Within HSE06 on r²SCAN geometries, an O atom (bonded to 2 In and 1 Ga; to 3 In and 1 Ga without the defect; 2.47 Å from the defect) at an O vacancy (charge +2; the missing O was bonded to 2 In and 1 Zn; nearest metals In at 2.5 Å, In at 2.5 Å, Zn at 2.6 Å, Ga at 2.7 Å and Ga at 3.4 Å) in amorphous multicomponent oxide with In, Ga and Zn cations in a mole ratio of 2:1:1 (remark: such values missed their lab check; a learned potential made the glass) is found to have a ¹⁷O quadrupole coupling C_Q (eQV_zz/h) of 4.70 MHz.
An O atom (bonded to 2 In, 1 Ga and 1 Zn at 1.87 to 2.30 Å) in amorphous InGaZnO₄ quenched at 270 K/ps (defect-free, quenched sample 4) was studied in HSE06 on r²SCAN geometries (remark: such values missed their lab check; a learned potential made the glass; the sign means little, as η is near 1), where its ¹⁷O quadrupole coupling C_Q (eQV_zz/h) equals 1.07 MHz.
An O atom (bonded to 4 In at 2.08 to 2.23 Å) in amorphous multicomponent oxide with In, Ga and Zn cations in a mole ratio of 3:1:2 (defect-free, quenched sample 2) was studied in r²SCAN with semicore states (remark: such values missed their lab check; a learned potential made the glass), where its ¹⁷O quadrupole coupling C_Q (eQV_zz/h) equals 1.12 MHz.
Within HSE06 on r²SCAN geometries, an O atom (bonded to 1 In and 3 Ga; 2.79 Å from the defect) at an O vacancy (charge 0; the missing O was bonded to 2 In and 2 Ga; nearest metals In at 2.0 Å, In at 2.0 Å, Ga at 2.1 Å, Ga at 2.5 Å and Ga at 3.1 Å) in amorphous ternary oxide containing indium and gallium in a mole ratio of 1 to 5 (remark: such values missed their lab check; a learned potential made the glass; the sign means little, as η is near 1) is found to have a ¹⁷O quadrupole coupling C_Q (eQV_zz/h) of 2.35 MHz.
Within LAK on r²SCAN geometries, an O atom (bonded to 1 Ga and 3 Zn at 1.80 to 2.14 Å) in amorphous ternary oxide containing gallium and zinc in a mole ratio of 2 to 1 (defect-free, quenched sample 2) (remark: such values missed their lab check; a learned potential made the glass) is found to have a ¹⁷O quadrupole coupling C_Q (eQV_zz/h) of -4.19 MHz.
An O atom (bonded to 2 Ga and 1 Zn; to 1 In, 2 Ga and 1 Zn without the defect; 1.89 Å from the defect) at an O vacancy (charge +2; the missing O was bonded to 2 Ga and 1 Zn; nearest metals Zn at 2.2 Å, Ga at 2.3 Å, Ga at 2.3 Å, Ga at 3.0 Å and Ga at 3.2 Å) in amorphous multicomponent oxide with In, Ga and Zn cations in a mole ratio of 1:2:1 was studied in LAK on r²SCAN geometries (remark: such values missed their lab check; a learned potential made the glass), where its ¹⁷O quadrupole coupling C_Q (eQV_zz/h) equals 3.92 MHz.
An O atom (bonded to 4 In at 2.10 to 2.27 Å) in In₂O₃ in the amorphous state (defect-free, quenched sample 2) was studied in HSE06 on r²SCAN geometries (remark: such values missed their lab check; a learned potential made the glass), where its ¹⁷O quadrupole coupling C_Q (eQV_zz/h) equals 1.63 MHz.
Within HSE06 on r²SCAN geometries, an O atom (bonded to 3 In and 1 Ga; 3.91 Å from the defect) at an O vacancy (charge +2; the missing O was bonded to 4 In; nearest metals In at 2.3 Å, In at 2.3 Å, In at 2.5 Å, In at 3.0 Å and In at 3.2 Å) in amorphous ternary oxide containing indium and gallium in a mole ratio of 3 to 1 (remark: such values missed their lab check; a learned potential made the glass; includes a lasting rearrangement of the glass) is found to have a ¹⁷O quadrupole coupling C_Q (eQV_zz/h) of 2.52 MHz.
Within HSE06 on r²SCAN geometries, an O atom (bonded to 1 Ga and 3 Zn; 3.57 Å from the defect) at an O vacancy (charge 0; the missing O was bonded to 4 Zn; nearest metals Zn at 1.4 Å, Zn at 1.9 Å, Zn at 1.9 Å, Ga at 3.3 Å and Zn at 3.5 Å) in amorphous ternary oxide containing gallium and zinc in a mole ratio of 1 to 5 (remark: such values missed their lab check; a learned potential made the glass) is found to have a ¹⁷O quadrupole coupling C_Q (eQV_zz/h) of -2.51 MHz.
An O atom (bonded to 2 In and 2 Zn; 3.23 Å from the defect) at an O vacancy holding one H (charge +1; as H on metal; the missing O was bonded to 4 In; nearest metals In at 1.9 Å, In at 2.2 Å, In at 2.5 Å, Zn at 2.9 Å and In at 2.9 Å) in amorphous ternary oxide containing indium and zinc in a mole ratio of 1 to 2 was studied in HSE06 on r²SCAN geometries (remark: such values missed their lab check; a learned potential made the glass), where its ¹⁷O quadrupole coupling C_Q (eQV_zz/h) equals 2.36 MHz.
An O atom (bonded to 2 In and 2 Zn; 3.91 Å from the defect) at an O vacancy holding one H (charge -1; as H on metal; the missing O was bonded to 2 In and 2 Ga; nearest metals In at 1.5 Å, Zn at 1.7 Å, In at 2.3 Å, Ga at 2.8 Å and Ga at 3.7 Å) in amorphous In-Ga-Zn oxide (In:Ga:Zn = 4:2:3) was studied in LAK on r²SCAN geometries (remark: such values missed their lab check; a learned potential made the glass; metals trap two of the electrons, and in HSE06 such forms are almost never as stable as charge +1), where its ¹⁷O quadrupole coupling C_Q (eQV_zz/h) equals 2.45 MHz.
An O atom (bonded to 3 In and 1 Ga; 3.23 Å from the defect) at an O vacancy (charge 0; the missing O was bonded to 1 In and 2 Ga; nearest metals Ga at 2.0 Å, In at 2.1 Å, Ga at 2.3 Å, In at 2.4 Å and In at 3.2 Å) in amorphous ternary oxide containing indium and gallium in a mole ratio of 2 to 1 was studied in HSE06 on r²SCAN geometries (remark: such values missed their lab check; a learned potential made the glass), where its ¹⁷O quadrupole coupling C_Q (eQV_zz/h) equals -2.23 MHz.